* the third intermediate in the aqueous cleavage of the Si-N bond of Si(NH2)F2-NH2 (a cluster model of silicon nitride) by F⁻, 3 further explicit waters, etchant at 1 mol/L, associative path; at this point: adduct: ωB97M-V/SMD//B3LYP-D4 Si-N Wiberg bond order (bond to the leaving group) 0.42, intrinsic atomic orbital charge on the central Si 1.91 e, intrinsic atomic orbital charge on the leaving N -0.79 e, Si-O Wiberg bond order (new bond) 0.74